{"formula": "Si(100)-(2×1):OH,H (one pair per dimer, OH confined to one side of the dimer row)", "case": "reaction BuSH → SBu* + H* (by S-H scission, opening one of the surface's Si-Si bonds; BuSH = butanethiol), A = 1.18 nm² per cell", "xc": "optB88-vdW//r2SCAN+rVV10", "remark": "r2SCAN+rVV10 missed its lab check on barriers", "activation barrier relative to the adsorbed state [eV]": 1.58, "transition-state energy referenced to the reactants at infinite separation [eV]": 0.80}
{"formula": "α-cristobalite SiO2(101) terminated by 4.9 non-geminal single silanol groups per nm²", "case": "reaction O-SiH(NMe2)2* + OH → O-Si(NMe2)2(OH)* + H (ligand's substitution by a radical; following O-H* + SiH(NMe2)3 → O-SiH(NMe2)2* + HNMe2; the grafted Si is bonded to one O of the surface), A = 1.63 nm² per surface cell", "xc": "rev-vdW-DF2//r2SCAN+rVV10", "remark": "not checked against measurements; a higher saddle may lie on the way; depends on whether the radical takes a hydrogen bond; the surface has already gained unpaired spins", "Ea from the adsorbed state [eV]": 0.05}